| compound | theory | remark | result |
|---|---|---|---|
| Ag (100)/t-ZrO$_2$ (001) | r2SCAN+rVV10 | this method failed a lab check: work of separation | work of separation per unit area 0.641 J/m² |
| Mg$_2$SiO$_4$ (100)/SnO$_2$ (101) | r2SCAN+rVV10 | - | work of separation per unit area 1.95 J/m²; smallest cross-interface atomic separation 1.97 angstrom; interfacial dipole energy -2.79 eV |
| BaSnO$_3$ (100)/LaSF (001) | r2SCAN+rVV10 | - | work of separation per unit area 1.09 J/m²; smallest cross-interface atomic separation 2.53 angstrom; interfacial dipole energy -0.564 eV |
| Co$_2$Si (100)/CaS (100) | r2SCAN+rVV10 | this method failed a lab check: work of separation | work of separation per unit area 1.59 J/m² |
| MgCl$_2$ (0001)/Bi$_2$S$_3$ (100) | r2SCAN+rVV10 | - | work of separation per unit area 0.153 J/m²; smallest cross-interface atomic separation 3.27 angstrom; interfacial dipole energy -0.0429 eV |
| P21/m ZrTe3(001) on F-43m GaAs(100), fit 2 | r2SCAN+rVV10 | this method failed a lab check: work of separation | work of separation per unit area 0.419 J/m² |
| Bi$_4$Se$_3$ (0001)/SnO$_2$ (101), lattice match 2 | r2SCAN+rVV10 | this method failed a lab check: work of separation | work of separation per unit area 0.651 J/m² |
| cubic GeTe (111)/Ca$_2$AsI (0001) | r2SCAN+rVV10 | - | work of separation per unit area 0.253 J/m²; smallest cross-interface atomic separation 3.76 angstrom; interfacial dipole energy -0.431 eV |
| Ru (0001) coating on rock salt-type TaC (110) | r2SCAN+rVV10 | - | interface separation energy 5.15 J/m²; adhesion energy W$_{ad}$ (capped at twice the metal's surface energy) 5.15 J/m²; contact angle θ 53.9 deg; interlayer distance at the interface 2.04 angstrom |
| I222 Ag2BaSnS4(001) on Fm-3m Rb2PbCl6(100) | r2SCAN+rVV10 | - | work of separation per unit area 0.353 J/m²; smallest cross-interface atomic separation 3.07 angstrom; interfacial dipole energy 0.138 eV |
| P63/mmc BN(0001) on P-3m1 SrMg2Bi2(0001), fit 2 | r2SCAN+rVV10 | - | work of separation per unit area 0.358 J/m²; smallest cross-interface atomic separation 2.74 angstrom; interfacial dipole energy -1.11 eV |
| Fm-3m LiCl(100) on I-42d AgInSe2(110) | r2SCAN+rVV10 | - | work of separation per unit area 0.178 J/m²; smallest cross-interface atomic separation 2.77 angstrom; interfacial dipole energy -0.441 eV |
| VN (100)/ScTe (10-11) | r2SCAN+rVV10 | - | work of separation per unit area 1.72 J/m²; smallest cross-interface atomic separation 2.10 angstrom; ΔΦ (VN relative to ScTe) 0.144 eV |
| P63mc BeO(10-10) on Pnma BaCO3(100) | r2SCAN+rVV10 | - | work of separation per unit area 1.16 J/m²; smallest cross-interface atomic separation 1.69 angstrom; interfacial dipole energy 0.628 eV |
| F-43m GaSb(110) on Ibam SiS2(010) | r2SCAN+rVV10 | - | work of separation per unit area 0.142 J/m²; smallest cross-interface atomic separation 3.62 angstrom; interfacial dipole energy 0.0535 eV |
| TiN (100)/FeNi (101) | r2SCAN+rVV10 | - | work of separation per unit area 2.49 J/m²; smallest cross-interface atomic separation 2.01 angstrom; ΔΦ (TiN relative to FeNi) -2.15 eV |